Computed values

[r²SCAN] K2U3O8(TeO3)2 (P-1): elastic stiffness C45 = 2.9 GPa, elastic stiffness C46 = 7.4 GPa, elastic stiffness C56 = 3.4 GPa
[r²SCAN] Fe3Ir (Pmmn): K_0 = 186 GPa
[r²SCAN] ScZr3Pd4 (I4/mmm): mean Bader effective charge Q_B of Sc = 1.59 e, mean Bader effective charge Q_B of Zr = 1.48 e, mean Bader effective charge Q_B of Pd = -1.51 e
[r2SCAN+rVV10] LaAgSn2Te4 (P2/m): average electron effective mass = 0.26 m_0
[r2SCAN+rVV10] Cs3SrSn2Cl9 (P-3m1): calculated direct band gap with SOC = 2.41 eV
[r²SCAN] Sr2Pt5Cu5 (Pmmm): L* value = 82, CIELAB a* = 0.00, b* coordinate in CIELAB colour space = 3, chroma (C*_ab) = 3
[r²SCAN] SrPd2SnSi (P4/nmm), 119Sn Mössbauer spectrum: δ_IS (Sn, rel. to CaSnO3 or SnO2) = 1.94 mm/s, Sn quadrupole splitting = 1.30 mm/s, electric field gradient V_zz at Sn = -15.7 ×10²¹ V/m², (V_xx − V_yy)/V_zz at the Sn site = 0.00
[r²SCAN] Nb6GaGe (Pm-3) (remark: metallic, and in good metals electrons carry most of the heat): K/μ = 3.23, longitudinal sound velocity = 5.46 km s⁻¹, shear wave velocity = 2.56 km s⁻¹, average elastic wave velocity v_m = 2.88 km s⁻¹, Debye temperature = 332 K, minimum lattice thermal conductivity = 0.89 W/m-K
[r²SCAN] La3Ru4Sn13 (Pm-3n): mean Bader effective charge Q_B of La = 1.49 e, mean Bader effective charge Q_B of Ru = -0.95 e, mean Bader effective charge Q_B of Sn = -0.05 e
[r2SCAN+rVV10] K2SBr2Cl4 (I4/m): valence-band separation E_v1 − E_v2 = 0.55 eV
[r²SCAN] BaCu2Ga2Al (Cmcm): imaginary part of the interband dielectric function at 0.5 eV = 35, imaginary part of the interband dielectric function at 0.75 eV = 21, imaginary part of the interband dielectric function at 1 eV = 30, imaginary part of the interband dielectric function at 1.25 eV = 39, imaginary part of the interband dielectric function at 1.5 eV = 32, imaginary part of the interband dielectric function at 2 eV = 26
[r²SCAN] Sc2VNi9 (P4/mmm): DOS at the Fermi level = 0.39 per eV per atom